1. Ru(PhEt) adsorbed on Ru(10-15), PhEt: ethylbenzene: r2SCAN+rVV10//rev-vdW-DF2 (remark: the same calculation in rev-vdW-DF2 missed its lab check) formation energy relative to Ru(s), CH4(g) and H2(g) 5.56 eV